Simulation summary

With DFT (r2SCAN), we obtain for trigonal Mn2MgAs2 in P-3m1, #164 an energy of formation of -0.55 eV per atom.